Computed values

r2SCAN+rVV10 run on Na2Te3Mo3O16 (C2, No. 5), neutral missing oxygen atom (site 6 of 8), 24 atoms/cell finished: M_tot per cell = 0.000 μB
HSE06 hybrid DFT run on CsBC2F8 (P2_1/m, No. 11), (010) surface, t_film = 7.5 Å finished: theoretical smallest valence-to-conduction band gap at the same k-point = 7.748 eV
r2SCAN meta-GGA run on UCuSb (P6_3/mmc, No. 194), tantalum substituting for uranium, on 1 of 12 sublattice sites (remark: doubtful) finished: density of states within about 0.4 eV of the Fermi energy = 0.894 states/eV per atom, spin polarisation near the Fermi level = 30.49 %, M_tot per cell = 28.39 μB, highest spin magnetic moment among all atomic sites = 2.543 μB
HSE06 hybrid DFT run on Zr3Co2PdAl3 (P31m, No. 157), neutral palladium antisite on the zirconium site, 27-atom host supercell, chemical potentials taken from the elemental phases (remark: doubtful: it includes the strain energy of another functional's geometry) finished: energy of formation = 1.27 eV
DFT (PBEsol) run on RuIr (I4_1/amd, No. 141), (110) surface, t_film = 5.4 Å finished: surface formation energy = 3.41 J/m2
vdW-DF2 run on In2TeSe (P6_3mc, No. 186), freestanding sheet, 1-layer slab finished: formation energy per atom = -0.36 eV atom⁻¹
DFT (PBEsol) run on cadmium iodide, neutral missing iodine atom in a sheet, I-rich limit, 36-atom supercell finished: energy of formation = 2.63 eV
DFT (PBEsol) run on AgHgS (C2/m, No. 12) (remark: doubtful: it relaxed to a cell whose proportions differ from the given one's by over 8%) finished: theoretical band gap = 0.78 eV
PBEsol+D3(BJ) run on Ga2SiS (I-42d), (110) surface, 7.8 Å film finished: E_vac − E_CBM = 4.04 eV
HSE06 hybrid DFT run on Mg14CuAl (P-6m2, No. 187), neutral copper self-interstitial, 48 atoms/cell (remark: doubtful) finished: density of states within about 0.4 eV of the Fermi energy = 0.290 states/eV per atom
r2SCAN meta-GGA run on BaSrY2O5 (Cm) finished: ρ_calc = 5.309 g/cc, average nearest-neighbor distance ⟨dNN⟩ = 2.316 Å, lattice parameter a = 12.24 Å, lattice parameter b = 4.259 Å, cell parameter along the c axis = 7.032 Å, β (conventional cell) = 124.5 deg
r2SCAN meta-GGA run on YCuBC (P4/nmm, No. 129), (100) surface, t_film = 8.9 Å finished: surface formation energy = 2.08 J/m2